crystal	space group	case	functional	remark	result
slab model of the orthorhombic Pca21 ZrO2 (001) surface (free-standing, 6 cation layers)	-	polar c axis, 1×2 cell, 2 OH⁻ on the P+ face, 2 H⁺ on the P− face and 1 Ce_Zr per 53 Å², Ce in the P− surface cation layer	r2SCAN+rVV10	not checked against measurements	ΔE_sol per Ce, C1 CeO2 → m-ZrO2 -0.278 eV per Ce
[Au(CH3N5)(OH)(H2O)2]²⁺(aq) ⇌ [Au(CH3N5)(OH)2(H2O)]⁺(aq) + H⁺(aq)	-	ligand, in any protonation state: 5-aminotetrazolate	LC-ωPBE-D3(BJ)/SMD//B3LYP-D4 with no outer waters and a literature proton hydration energy	the same calculation in ωB97M-V/SMD missed its lab check; the method's mean absolute error on like measurements is 4.1 log units	acid ionization constant (pK_a) at 25 °C -6.9
gaseous GeCl3(O2CH)	-	name: trichloro(formato)germane	G0W0@ωB97X-D3(BJ)//ωB97X-D3(BJ)	-	EB of occupied level 1 (numbered from the HOMO, degenerate levels grouped) 11.7 eV; EB of occupied level 2 (numbered from the HOMO, degenerate levels grouped) 12.4 eV; EB of occupied level 3 (numbered from the HOMO, degenerate levels grouped) 12.5 eV; EB of occupied level 4 (numbered from the HOMO, degenerate levels grouped) 12.8 eV; EB of occupied level 5 (numbered from the HOMO, degenerate levels grouped) 13.0 eV; EB of occupied level 6 (numbered from the HOMO, degenerate levels grouped) 13.0 eV
wurtzite aluminium nitride	-	Sc-Li pair (Sc_Al–Li_Al), q = 0, S = 1, approx. Cs point group	PBEsol on HSE06 geometries	-	combined contribution of all aluminum atoms to the net spin magnetisation 0.04 electrons; combined contribution of all lithium atoms to the net spin magnetisation 0.06 electrons; combined contribution of all nitrogen atoms to the net spin magnetisation 1.89 electrons; combined contribution of all scandium atoms to the net spin magnetisation 0.02 electrons
ZrO2:Zn (Pca2₁, 3.12% cation-site substitution, 1.56% of O sites vacant for charge balance)	-	uniform switching with polar-spacer interchange, (111) film, ε_biax = 0%, one quasirandom Zr31ZnO63 cell	DFT-LDA	not checked against measurements	energy barrier to polarisation reversal, ΔEb 38.0 meV per formula unit; relative energy of the reversed state (initial state = 0, dopants not redistributed) 20.9 meV per formula unit; ferroelectric polarization Ps along c, half of the total reversal 2P_s 51.8 μC/cm²
decomposition of adsorbed Ru(cyclo[C(CHCH3)CHCHCHCHCH])(1,3-cyclohexadiene) to adsorbed Ru(1,3-cyclohexadiene) and adsorbed cyclo[C(CHCH3)CHCHCHCHCH] on the (0001) surface of ruthenium	-	chd: 1,3-cyclohexadiene	harmonic transition-state theory on r2SCAN+rVV10//rev-vdW-DF2	the same calculation in rev-vdW-DF2 missed its lab check on barriers; the barrier may be too low, as DFT didn't follow the whole path	log10 of the site-normalized backward rate constant in s⁻¹ at unit coverages, 300 °C 5.5
solid Fe(C7H6N)(C5H5) (C7H6N has SMILES N#CC[c-]1cccc1)	-	molecular crystal in the P21/c structure, primitive cell of 4 formula units	PBE0-D4//rev-vdW-DF2	the same calculation in rev-vdW-DF2 missed its lab check on differences between like compounds	E_sub (no ZPE or thermal corrections) 96.9 kJ mol⁻¹; molar enthalpy of sublimation at T = 298 K 91.3 kJ mol⁻¹; DFT-D4 dispersion term in the electronic sublimation energy 85.3 kJ mol⁻¹
beta-Ga2O3	C2/m	Li on Ga's site next to interstitial H, charge 0, spin 1/2, on the Ga site with 4 O at a mean 1.84 Å, about C1 symmetry	PBEsol on HSE06 geometries	-	combined contribution of all gallium atoms to the net spin magnetisation -0.02 electrons; combined contribution of all hydrogen atoms to the net spin magnetisation 0.00 electrons; combined contribution of all lithium atoms to the net spin magnetisation 0.00 electrons; combined contribution of all oxygen atoms to the net spin magnetisation 1.02 electrons
In-Zn-O in the amorphous phase (In:Zn at. ratio 1:3)	-	O atom (bonded to 1 In and 3 Zn; 3.05 Å from the defect) at an O vacancy (charge 0; the missing O was bonded to 2 In and 1 Zn; nearest metals In at 2.0 Å, In at 2.1 Å, Zn at 2.6 Å, Zn at 2.8 Å and Zn at 3.4 Å)	r2SCAN meta-GGA	such values missed their lab check; a learned potential made the glass; it may ionize in a larger cell; the sign means little, as η is near 1	¹⁷O C_Q 1.80 MHz; EFG tensor asymmetry 0.90
monoclinic hafnium(IV) oxide	-	Si-Si pair (Si_Hf–Si_Hf), charge -1, spin 1/2, about C1 symmetry, nucleus: Hf with 7 O at 2.04 to 2.23 Å, 3.46 Å from the atom with the most spin	r2SCAN on HSE06 geometries	this charge is never the stable one; the isotropic part lacks core polarization	¹⁷⁷Hf isotropic hyperfine parameter a_iso 11.1 MHz; ¹⁷⁷Hf dipolar HFC A_dip (A∥ = A_iso + 2A_dip) 0.76 MHz
amorphous InGaZnO4 (cooled at 270 K/ps)	-	In atom (bonded to 6 O; 2.21 Å from the defect) at an O vacancy with one H 4.0 Å away (charge +1; as H on metal; the missing O was bonded to 1 In and 2 Zn; the metals nearest to the vacant site are Zn at 1.8 Å, In at 2.2 Å, Zn at 2.3 Å, In at 2.8 Å and Ga at 3.1 Å)	r2SCAN meta-GGA	such values missed their lab check, which had only other elements; a learned potential made the glass; includes a lasting rearrangement of the glass; the sign means little, as η is near 1	¹¹⁵In quadrupolar coupling constant C_Q -211 MHz; EFG tensor asymmetry 0.90
gaseous SiCl(NH3)	-	name: amminechlorosilicon	binary-encounter-Bethe (BEB) theory on G0W0 levels//ωB97X-D3(BJ)	not checked against measurements	rate coefficient for ionization by electron impact (Maxwell–Boltzmann distribution, k_BT_e = 2 eV) 1.4e-15 m³/s; rate coefficient for ionization by electron impact (Maxwell–Boltzmann distribution, k_BT_e = 3 eV) 6.7e-15 m³/s; rate coefficient for ionization by electron impact (Maxwell–Boltzmann distribution, k_BT_e = 5 eV) 2.8e-14 m³/s; rate coefficient for ionization by electron impact (Maxwell–Boltzmann distribution, k_BT_e = 10 eV) 1.1e-13 m³/s
MoOF4 on the (110) surface of molybdenum precovered with 10.7 silicon atoms per nm²	-	cell cross-section 1.12 nm^2	rev-vdW-DF2	-	net Bader charge of the adsorbate -0.84 e; change in work function due to adsorption 0.54 eV; maximum harmonic vibrational wavenumber of the adsorbate 1027 cm⁻¹
zinc-blende gallium monoarsenide	-	vacancy-Sn pair (Vac_As–Sn_Ga), lowest-energy configuration for each charge state	HSE06 hybrid DFT	it may have changed its form	charge transition level ε(+2/0) relative to the VBM at -2% biaxial strain in the (001) plane, most favorable defect orientation 0.319 eV
amorphous InGaZnO_x (In/Ga/Zn molar ratio 3/1/1)	-	O atom (bonded to 2 In, 1 Ga and 1 Zn; 2.55 Å from the defect) at an O vacancy holding one H (charge +1; as H on metal; the missing O was bonded to 2 In, 1 Ga and 1 Zn; nearest metals Ga at 1.7 Å, In at 2.2 Å, In at 2.3 Å, Zn at 2.7 Å and Ga at 3.2 Å)	HSE06 on r2SCAN geometries	such values missed their lab check; a learned potential made the glass; includes a lasting rearrangement of the glass	¹⁷O C_Q 3.28 MHz
wurtzite GaN	P63mc	B on Ga's site next to Li on Ga's site, net spin 0 μB at charge 0 and 1 μB at charge -1	HSE06 hybrid DFT	the same atoms are lower as another defect; a lower electronic state was found; one vibration describes it poorly; such values missed their lab check	Huang–Rhys factor in charge state 0, starting from the geometry of charge state -1 22; ħΩ (charge 0, 0/-1 configuration coordinate) 52 meV; ħΩ (charge -1, 0/-1 configuration coordinate) 54 meV